First-principles data

## amorphous-SiO2/mostly crystalline HfO2 interface with a layer of beryllium oxide
r²SCAN results
remark: a learned potential made the glass
threshold-voltage change (ΔVTH): 0.151 V